Simulation summary

Q: What does r2SCAN give for LiSrVF6 (10-11) [P-31c, trigonal]?
A: The specific surface energy is 0.57 J/m².